Computed values

[optB88-vdW//rev-vdW-DF2] splitting of adsorbed H2 into 2 adsorbed hydrogen atoms on the ruthenium (10-15) surface bearing 2.4 acetylacetonate groups per square nanometer, 1.69 nm² cell, acac: acetylacetonate (remark: the same calculation in rev-vdW-DF2 missed its lab check on clean surfaces' barriers; it may split as it lands): reaction barrier measured from the adsorbed reactant = 0.12 eV
[optB88-vdW//rev-vdW-DF2] elementary step CH3CH(CH3)OH* → CH3CH(CH2)OH* + H* on O-covered Mo(110) with 10.7 preadsorbed O atoms per nm², surface cell area 1.12 nm² (remark: the same calculation in rev-vdW-DF2 missed its lab check on clean surfaces' barriers; the layer has a lower arrangement that the search missed; the barrier may be too high, as the path starts above the reactants' lowest state): reaction barrier measured from the adsorbed reactant = 1.53 eV, ΔE_a,app (covered − clean), with gas-phase reference states = 0.38 eV
[RPBE//rev-vdW-DF2] the reaction Ir(CH2CHCH2)3* → Ir(CH2CHCH2)2* + CH2CHCH2* on Ir(211) precovered with 7.7 O per nm², 1.82 nm² cell: reaction barrier measured from the adsorbed reactant = 2.36 eV, E_TS relative to the gas-phase reactant = 2.26 eV
[RPBE//rev-vdW-DF2] the reaction Al(CH3CH(CH2)CH3)3* → Al(CH3CH(CH2)CH3)2* + CH3CH(CH2)CH3* on Al-terminated RuAl(100) precovered with 1.9 Me-amd per nm², 1.61 nm² cell, Me-amd: N,N'-dimethylacetamidinate (remark: the barrier may be far too high, as the path may not begin at the reactant's lowest pose; the saddle has no imaginary mode on a rigid slab; the reactant is unbound in this method, so this means little): reaction barrier measured from the adsorbed reactant = 0.04 eV
[r²SCAN+rVV10//rev-vdW-DF2] reaction CH2C(C)CH2* → CH2C(C)CH* + H* on Al-terminated D023-ZrAl3(110) (remark: the same calculation in rev-vdW-DF2 missed its lab check): reaction barrier measured from the adsorbed reactant = 1.41 eV
[r²SCAN+rVV10//rev-vdW-DF2] elementary step AlH2Cl* → AlHCl* + H* on the Al/Cu-terminated θ-CuAl2(101) surface (remark: the same calculation in rev-vdW-DF2 missed its lab check): reaction barrier measured from the adsorbed reactant = 0.10 eV, E_TS relative to the gas-phase reactant = -1.63 eV
[r²SCAN+rVV10//rev-vdW-DF2] SiHCH3* dissociation to CH3* and SiH* on the mixed Ni/Si termination of NiSi(010) (b < a < c setting) (remark: the same calculation in rev-vdW-DF2 missed its lab check): reaction barrier measured from the adsorbed reactant = 0.89 eV
[rev-vdW-DF2] ScI3* dissociation to ScI2* and I* on the Al/Sc-terminated Al3Sc(111) surface with 10.3 preadsorbed Sc atoms per nm², surface cell area 1.16 nm² (remark: this method missed its lab check on clean surfaces' barriers; an adsorbed state may be short-lived; it may split as it lands; the saddle has no imaginary mode on a rigid slab): reaction barrier measured from the adsorbed reactant = 0.15 eV
[r²SCAN+rVV10//rev-vdW-DF2] scission of surface-bound Hf(NH)Br4 into surface-bound HfBr4 and NH on the Hf/N termination of HfN(100) (remark: the same calculation in rev-vdW-DF2 missed its lab check; the saddle has no imaginary mode on a rigid slab; the barrier may be too low, as DFT didn't follow the whole path): reaction barrier measured from the adsorbed reactant = 2.10 eV
[r²SCAN+rVV10//rev-vdW-DF2] splitting of adsorbed SiCl3N(CH3)2 into adsorbed SiCl2N(CH3)2 and one chlorine adatom on the silicon-terminated (210) face of HfSi (axis lengths b < c < a) (remark: the same calculation in rev-vdW-DF2 missed its lab check): reaction barrier measured from the adsorbed reactant = 0.18 eV, E_TS relative to the gas-phase reactant = -0.82 eV
[optB88-vdW//rev-vdW-DF2] the reaction CHNH* → CH* + NH* on Sc/Si-terminated ScSi(010) (axes c < a < b) (remark: the same calculation in rev-vdW-DF2 missed its lab check): reaction barrier measured from the adsorbed reactant = 1.12 eV
[rev-vdW-DF2] AlH(CH3)2* dissociation to Al(CH3)2* and H* on the Al/Ir-terminated IrAl(110) surface with 15.6 preadsorbed Ir atoms per nm², surface cell area 1.02 nm² (remark: this method missed its lab check on clean surfaces' barriers; a bond is so stretched that an adsorbate may be little more than its pieces; a pose with a barely broken bond is lower; an adsorbed state may be short-lived; it may split as it lands): reaction barrier measured from the adsorbed reactant = 0.42 eV
[rev-vdW-DF2] reaction Rh(CH2CHCHCH2)(Cp)* → Rh(CH2CHCHCH)(Cp)* + H* on Rh(111) precovered with 10.2 O per nm², surface cell area 1.57 nm² (remark: this method missed its lab check on clean surfaces' barriers; an adsorbate's ring lies on the surface, and has nearly left its metal): reaction barrier measured from the adsorbed reactant = 1.46 eV
[r²SCAN+rVV10//rev-vdW-DF2] SiH3Cl(ad) → SiH3(ad) + Cl(ad) on RuSi(110) (CsCl prototype, Ru/Si-terminated) with TMM precoverage 2.1 nm⁻², 0.97 nm² cell, tmm: trimethylenemethane (remark: the same calculation in rev-vdW-DF2 missed its lab check on clean surfaces' barriers; it may split as it lands; the barrier may be too high, as the path starts above the reactants' lowest state; the path may rise further; only an estimate, as no saddle converged): reaction barrier measured from the adsorbed reactant = 0.76 eV
[r²SCAN+rVV10//rev-vdW-DF2] the reaction Si2Cl6* → 2 SiCl3* on Si-terminated tetragonal MoSi2(112) precovered with 4.8 Br per nm², 1.24 nm² cell (remark: the same calculation in rev-vdW-DF2 missed its lab check on clean surfaces' barriers; the surface itself rearranges; the layer rearranges into a higher form than its reference, and a lower one may exist; the barrier may be too low, as DFT didn't follow the whole path; DFT didn't follow the whole path): reaction barrier measured from the adsorbed reactant = 2.54 eV, E_TS relative to the gas-phase reactant = 2.12 eV
[r²SCAN+rVV10//rev-vdW-DF2] reaction Ni(EtCp)* → Ni(cyclo[C(CHCH3)CHCHCHCH])* + H* on Al-terminated Ni2Al3(10-11) (remark: the same calculation in rev-vdW-DF2 missed its lab check): reaction barrier measured from the adsorbed reactant = 1.26 eV